Computed values

Ni2In3(0001) slab in P-3m1, 5.4 Å film by DFT (PBE) → surface energy 0.9 J/m2
fluorite-type CoSi2 in Fm-3m, (110) surface, 11.4 Å film by DFT (PBEsol) (remark: doubtful: it includes the strain energy of another functional's geometry) → surface energy 2.0 J/m2